First-principles data

Fe1 Mn1 Ni1 in Pmmm by DFT (PBEsol) (remark: doubtful) -> E_f 0.00 eV per atom
Li1 N4 Na3 Nb1 Sc1 in Pm by DFT (PBEsol) -> E_f -0.73 eV per atom
C1 Hf1 N1 Zr1 in R3m by rev-vdW-DF2 (remark: doubtful: it includes the strain energy of another functional's geometry) -> E_f -1.63 eV per atom
Te1 Zn1 in P63mc by DFT (PBEsol) -> E_f -0.40 eV per atom; vs experimental value: Te1 Zn1 (F-43m): formation enthalpy -28.5 kcal/mol, or -0.618 eV/atom (298 K)
WReS4 in C2/m by rev-vdW-DF2 -> E_f -0.69 eV per atom
LuHf2Zr in P-6m2 by MACE-MPA-0 (machine-learned potential) -> E_f 0.06 eV per atom
Sc3AlInN5 in Cmcm by revPBE (remark: doubtful: it includes the strain energy of another functional's geometry) -> E_f -1.07 eV per atom
ordered Mg0.5Zn0.5O in R3m by SevenNet-0 (machine-learned potential) -> E_f -2.06 eV per atom
Mo3 S4 Te4 W1 in Pm by PBE+D3(BJ) -> E_f -0.47 eV per atom
SnSi5 in P21/m by DFT (r2SCAN) -> E_f 0.08 eV per atom
Al1 Ga2 P2 Sb1 in P3m1 by PW91 (remark: doubtful: it includes the strain energy of another functional's geometry) -> E_f -0.29 eV per atom
orthorhombic MgSiO3 perovskite by DFT (r2SCAN) (remark: doubtful: it includes the strain energy of another functional's geometry) -> E_f -2.92 eV per atom; vs experimental value: formation enthalpy -1457 kJ/mol (Mg-perovskite, 298 K)